When the V_O–Y_Hf pair in orthorhombic hafnium(IV) oxide (space group Pca21) (charge 0, spin 1/2, on the O site with 3 Hf at a mean 2.10 Å, about C1 symmetry, nucleus: Y with 7 O at 2.21 to 3.01 Å, part of the defect, 3.79 Å from the atom with the most spin) is calculated with PBEsol on HSE06 geometries (remark: hardly checked against measurements for such a metal; the electron may be partly the host's own; the isotropic part lacks core polarization), the ⁸⁹Y isotropic hyperfine coupling constant is -74.5 MHz and the anisotropic ⁸⁹Y hyperfine parameter b (A∥ = a + 2b) is -6.14 MHz.
We ran PBEsol on HSE06 geometries on Sb_Y in bixbyite yttrium sesquioxide (charge +1, spin 1/2, on the Y site with 6 O at a mean 2.28 Å, about C3 symmetry, nucleus: Y with 6 O at 2.27 to 2.31 Å, 5.3 Å from the atom with the most spin, mean of 3 alike) (remark: this charge is never the stable one; the isotropic part lacks core polarization) and found that its ⁸⁹Y isotropic hyperfine coupling constant is -2.00 MHz and its anisotropic ⁸⁹Y hyperfine parameter b (A∥ = a + 2b) is -0.06 MHz.
We ran PBEsol on HSE06 geometries on Y_Hf in ordered Hf0.5Zr0.5O2 (space group Pc) (polar orthorhombic phase, Hf and Zr in alternate (001) planes, charge +1, spin 1, about C1 symmetry, nucleus: Y with 7 O at 2.15 to 2.40 Å, part of the defect, 4.63 Å from the atom with the most spin) (remark: a lower, rearranged state exists; the defect's images may have set the spin's place; the isotropic part lacks core polarization) and found that its ⁸⁹Y isotropic hyperfine coupling constant is -0.64 MHz and its anisotropic ⁸⁹Y hyperfine parameter b (A∥ = a + 2b) is -0.55 MHz.
When Y on Zr's site in monoclinic ZrO2 (space group P21/c) (charge +1, spin 1, about C1 symmetry, nucleus: Y with 7 O at 2.17 to 2.37 Å, part of the defect, 2.37 Å from the atom with the most spin) is calculated with DD-PBE0 on HSE06 geometries (remark: a lower, rearranged state exists; the isotropic part lacks core polarization), the ⁸⁹Y isotropic hyperfine coupling constant is 2.45 MHz and the anisotropic ⁸⁹Y hyperfine parameter b (A∥ = a + 2b) is -0.21 MHz.